{"compound": "MgCdHgSe3", "space_group": "Imm2", "method": "rMGGAC", "hole effective mass (harmonic mean over directions) [mₑ]": 0.401}
{"compound": "Ga2SbBi", "space_group": "P-4m2", "method": "PET-OMAD-S (machine-learned potential)", "remark": "without LO-TO splitting", "highest phonon wavenumber at q = 0 (without LO–TO splitting) [cm-1]": 200}
{"compound": "ZrNi6Al", "space_group": "P4/mmm", "system": "pressure: 8 GPa", "method": "EAM (force field)", "lowest zone-center optical phonon frequency (negative if imaginary) [cm-1]": 132.4}
{"compound": "BaAs", "space_group": "P-62m", "method": "AM05+SOC", "computed Eg (direct) [eV]": 0.396}